DFT results

r²SCAN+D3(BJ) predicts that Sn₂PtS₆ (No. 12) (remark: doubtful) has a hole effective mass mh* harmonically averaged over directions of 0.844 m_e.